α-cristobalite SiO2(101) slab bearing 4.9 single silanols (≡Si-OH) per square nanometer of surface, band of the Si-O stretch of OH bonded to Hf and Si (mixed with the motion of the slab's own bonds; one mode per cell) at the reacting site after the step B-O-H* + HfCl4 → B-O-HfCl3* + HCl (earlier: BCl3 binds at O-H and loses Cl as HCl, then H2O replaces the grafted group's Cl with OH, releasing HCl (twice)), cell covering 1.6 square nanometres
functional: r2SCAN+rVV10
remark: such values missed their lab check in r2SCAN+rVV10; the product may have lower forms
harmonic wavenumber: 879 1/cm

bare (110) face of GaAs, surface Ga atom (bonded to 3 As, and to C of the adsorbate; 0.1 Å below the adsorbate-free surface's top heavy atom) beside reacted GaEt3 (split into C4H10Ga (on As) and C2H5 (on Ga)), coverage = 0.74/nm2
functional: r2SCAN+rVV10
remark: other products may be lower
smallest bond length d(Ga–As): 2.49 angstrom
maximum Ga–As bond length: 2.58 angstrom
Ga(surface)-C(adsorbate) bond distance: 1.98 angstrom

diamond cubic Si (space group Fd-3m), Pt on Si's site next to interstitial Li, charge -1, spin 1, about Cs symmetry, nucleus: Si with 4 Si at 2.35 to 2.37 Å, 3.72 Å from the atom with the most spin, mean of 2 alike
functional: r2SCAN on HSE06 geometries
remark: the ground state is unsure; sensitive to the k-mesh; rough, as it's sensitive to the k-mesh; the isotropic part lacks core polarization
Fermi-contact hyperfine coupling a for silicon-29: -17.6 MHz
anisotropic part b of the silicon-29 hyperfine interaction (where A∥ = a + 2b): -1.64 MHz

GeSi3 (space group P-4m2), Li on Ge's site, an ordered alloy
functional: DD-RSH-CAM
remark: a charge may not be stable; this method missed its lab check
charge-state transition level (2-/-) under the CBM: 0.12 eV

Ga-Zn-O in the amorphous phase (Ga:Zn at. ratio 5:1), O atom (bonded to 3 Ga and 1 Zn; to 3 Ga without the defect; 3.33 Å from the defect) at an O vacancy (charge 0; the missing O was bonded to 3 Ga; nearest metals Ga at 1.2 Å, Ga at 1.7 Å, Ga at 2.6 Å, Ga at 3.1 Å and Ga at 3.1 Å)
functional: LAK on r2SCAN geometries
remark: such values missed their lab check; a learned potential made the glass; includes a lasting rearrangement of the glass; the sign means little, as η is near 1
¹⁷O NMR quadrupolar coupling parameter C_Q: -3.55 MHz

bare (110)-oriented tungsten surface, surface W atom (bonded to H and 10 W, and to C of the adsorbate; level with the adsorbate-free surface's top heavy atom; one of 2 alike) beside the adsorbed product of the step NMe2* → MeN=CH2* + H* (earlier: NMe2 is adsorbed alone), coverage = 0.88/nm2
functional: RPBE ΔSCF on r2SCAN+rVV10 geometries
remark: its lab check passed, but had no case like this; the product may have lower forms
W 4f7/2 binding energy (referenced to the Fermi level, calibrated to one measured line): 31.27 eV
W 4f7/2 binding energy shift relative to the substrate peak: -0.12 eV

TiO2 (space group P4_2/mnm), rutile-type structure, uniaxial tension along [001], other stresses relaxed
functional: DFT (r2SCAN)
remark: past the first instability in r2SCAN
strain energy at 15% tensile strain: 204.3 meV/atom
strain energy at 17.5% tensile strain: 263.1 meV/atom
strain energy at 20% tensile strain: 325.8 meV/atom
strain energy at 22.5% tensile strain: 391.7 meV/atom
strain energy at 25% tensile strain: 460.0 meV/atom
strain energy at 27.5% tensile strain: 530.1 meV/atom

an N vacancy near the interface of Si3N4 on GaN(1-100), 1.6 Å into the GaN from interface 2, at a site bonded to 4 Ga
functional: hybrid DFT (HSE06)
remark: one site in one model
total spin magnetic moment (q = +1): 0.00 μB
d_min(Ga–Ga) across the vacancy, q = +1: 3.02 angstrom

bare rutile SnO2(110), ligand transfer O* + TiF4 → O-TiF3* + F*, which hands F to a top Sn atom (originally bonded to 5 O), 1.29 nm² cell
functional: RPBE//r2SCAN+rVV10
remark: not checked against measurements; a higher saddle may lie on the way; sensitive to the slab's thickness; the saddle may be that of another motion
barrier height measured from the adsorbed state: 0.12 eV
E_TS − E_separated reactants: -0.75 eV
barrier height for the reverse reaction: -0.09 eV
maximum energy climb along the reaction path, from any state to a later one: 0.21 eV

gas-phase reaction Ru(cyclo[CHCHCHCHN])(EtCp) + SiF(OSiH3)3 → Ru(cyclo[CHCHCHCHN])F + Si(OSiH3)3(cyclo[C(CH2CH3)CHCHCHCH]), second reactant: a molecular model of a fluoride; surface modeled: silica
functional: PW6B95-D3(BJ)//ωB97X-D3(BJ)
remark: not checked against measurements; the saddle lies below the separated products
H(TS) − H(separated reactants) at 298 K on the singlet (S = 0) surface: 271.5 kJ mol⁻¹

monoclinic HfO2 (space group P21/c), Lu on Hf's site next to S on O's site, charge -1, on the O site with 3 Hf at 2.04 to 2.14 Å, atom: S with 4 Hf at 2.37 to 3.16 Å, 1 Lu at 2.63 Å and 8 O at 2.66 to 3.00 Å, part of the defect
functional: PBEsol ΔSCF on r2SCAN geometries
remark: such values missed their lab check, which had only other elements
S 2p XPS chemical shift vs. S on the O site (q = 0): -0.31 eV

the reaction Ni(CH2CHCH2)* + H* → Ni* + CH3CHCH2* on Al-terminated Ni2Al3(10-11)
functional: RPBE//rev-vdW-DF2
remark: this method puts whole depositions too far uphill
reaction energy relative to isolated adsorbed species, without coadsorbate interactions: 0.11 eV

In-Ga-O in the amorphous phase (In:Ga at. ratio 2:1), O atom (bonded to 1 In and 2 Ga; 3.21 Å from the defect) at interstitial H (charge -1; as a hydroxyl; nearest metals In at 2.6 Å, In at 2.6 Å, In at 2.8 Å, In at 2.9 Å and In at 3.3 Å)
functional: HSE06 on r2SCAN geometries
remark: such values missed their lab check; a learned potential made the glass; metals trap two of the electrons, and in HSE06 such forms are almost never as stable as charge +1
¹⁷O NMR quadrupolar coupling parameter C_Q: 5.08 MHz

monoclinic ZrO2(-111) after fluorination to a coverage of 18.0 F/nm², recoil ejection of ZrF from the surface, ZrF (bridging ligands included) kicked normal to and out of the surface, 3 Zr-O, 3 Zr-F and 1 F-Zr bonds to the surface, Zr lying 2.30 Å below the top atom, 1.33 nm² lateral cell, 0 K
functional: PBEsol on r2SCAN geometries
remark: not checked against measurements
frozen-fragment dissociation energy for loss of neutral ZrF: 18.90 eV

unsupported (111) nanosheet comprising 6 cationic layers of m-ZrO2 (P21/c), unpassivated slab, 1 Ti in place of Zr per 49 Å² in-plane cell, dopants in the innermost layers
functional: r2SCAN+rVV10
remark: not checked against measurements
mean change on doping in the bond vectors of cation layer 1, counted from the surface, mean of both faces: 0.01 angstrom
mean change on doping in the bond vectors of cation layer 2, counted from the surface, mean of both faces: 0.03 angstrom
mean change on doping in the bond vectors of cation layer 3, counted from the surface, mean of both faces: 0.06 angstrom

H loss from cyclo[CCH2CH2CHCHCH2CH2CH]* to the surface, giving cyclo[CCH2CH2CHCHCH2CHCH]* + H*, on Rh(100)
functional: harmonic transition-state theory on optB88-vdW//rev-vdW-DF2
remark: the same calculation in rev-vdW-DF2 missed its lab check on barriers
200 °C forward rate constant, log10(k/s⁻¹): 12.0
300 °C forward rate constant, log10(k/s⁻¹): 12.2
400 °C forward rate constant, log10(k/s⁻¹): 12.3
log10 of the reverse rate constant in s⁻¹ at 300 °C, per site at unit coverages: 6.6